Computed values

monoclinic CdLi₄N₂ (#12), (0001) biaxial strain, ε = -2.4% by PBE0-1/3 (remark: doubtful) -> k (589 nm) 0.000